Computed values

Within LDA+U, a Sb atom occupying a vanadium lattice site in Cs2VF6 in Fm-3m (substituted fraction x = 1/4) is found to have a total spin magnetic moment of the cell of 4 μB and a max. atomic spin moment m_s of 1.301 μB.